Formula; Space group; System; Functional; Remark; Net magnetic moment [μB/atom]; observed
H4FeO2Br2; C2/m; -; HLE16; -; 0.4; -
TaV2S4Se2; P3m1; -; r2SCAN-L; -; 0.3; -
MoCoFe2; P4/mmm; -; r²SCAN; doubtful; 0.7; -
Mg2MnCl6; C2/m; alternating spin-up and spin-down (001) planes; rev-vdW-DF2; -; 0.0; -
vanadium monoselenide; Cmcm; uniaxial strain ∥ [010]: +3%; WC; -; 0.0; -
CaFe2Si2; I4/mmm; uniaxial strain ∥ [001]: -2%; PBEsol+SOC; -; 0.2; -
spinel cobalt ferrite; -; -; r²SCAN; doubtful: two programs disagree under PBEsol; 1.9; saturation moment per atom = 0.529 μB (spinel, 0 K)
Sr2NiWO6; I4/m; +1% uniaxial strain along [001]; mBJ; -; 0.2; -
AgCr4MnSe8; F-43m; under biaxial strain of -1.6% in the (001) plane; v2-sregTM; -; 1.1; -
UFe4Si4; I4/m; under biaxial strain of +1.2% in the (001) plane; PBEsol+SOC; not the ground state; 0.2; -
Co5Pt4Ni; Pmmm; -; LDA; -; 1.1; -
HfMoSn2Se8; C2/m; -2.25% biaxial (010) strain at constant perpendicular cell length; HSE; -; 0.2; -